Calculated properties

Zn$_{2}$AlNO$_{2}$ (Cmc2$_{1}$, no. 36) | HSE06 | a 9.490 Å | length of lattice vector b 5.545 Å | cell length c 5.172 Å | calculated density 4.972 g cm⁻³ | average distance from each atom to its closest neighbor 1.865 Å | minimum atomic pair distance r$_{min}$ 1.815 Å